{"formula": "gaseous NbF4(NHMe)", "case": "name: tetrafluoro(methylamido)niobium", "xc": "PBE0-D3(BJ)//ωB97X-D3(BJ)", "remark": "not checked against measurements; the ion is at best metastable", "adiabatic ionization potential [eV]": 9.16}